Simulation summary

ferroelectric o-phase (Pca21) Hf0.5Zr0.5O2 (001) layer between two grounded Ta-terminated TaN (111) contacts, t = 8 cation layers, ordered alloy, B1 TaN strain-matched to the film, abrupt monodomain model, P = 0 for cubic fluorite, 1/2 excess H per outermost cation at the top interface, P pointing from top to bottom by PBEsol on r2SCAN+rVV10 geometries (remark: not checked against measurements; an electrode reconstructed in the reference capacitor; includes any change in the interface's reconstruction) -> change in total energy upon H addition to the stoichiometric interface, vs. H2 at 0 K, uncorrected -0.76 eV per H added